- H₂O adsorbed on NaF(001) under −2% strain: PBE-D3 distance d to the binding site 2.57 Å, vacuum-level shift ΔE_vac 0.061 eV